With PBE0-D3(BJ)//ωB97X-D3(BJ), we obtain for the gas-phase dissociative electron attachment e⁻ + CoH(chd) → CoH⁻ + chd (chd: 1,3-cyclohexadiene) (remark: not checked against measurements; a ground state's spin is unsure) a thermodynamic threshold (T = 0 K) of 1.08 eV. Calculations on the gas-phase dissociative electron attachment e⁻ + Ir(thd)(CO)2 → Ir(thd)(CO)⁻ + CO (thd: 2,2,6,6-tetramethyl-3,5-heptanedionato) with B2GP-PLYP-D3(BJ)//ωB97X-D3(BJ) (remark: not checked against measurements) yield a thermodynamic threshold (T = 0 K) of 1.39 eV. With r2SCAN-D4//ωB97X-D3(BJ), we obtain for the gas-phase dissociative electron attachment e⁻ + IrOBr2 → IrOBr⁻ + Br (remark: not checked against measurements; includes a large, rough spin-orbit shift; a ground state's spin is unsure) a thermodynamic threshold (T = 0 K) of 0.29 eV. With r2SCAN-D4//ωB97X-D3(BJ), we obtain for the gas-phase dissociative electron attachment e⁻ + MoO2Cl(OiPr) → MoO2(OiPr) + Cl⁻ (remark: not checked against measurements) a thermodynamic threshold (T = 0 K) of 0.89 eV.